compound, symmetry, measured, method, bulk modulus [GPa]
RbCaF3, P4/mbm, "RbCaF3 (cubic perovskite, Pm-3m): bulk modulus = 50.33 GPa (298 K, adiabatic, from single-crystal elastic constants, ultrasonic pulse)", PET-MAD-S 1.6 (machine-learned potential), 53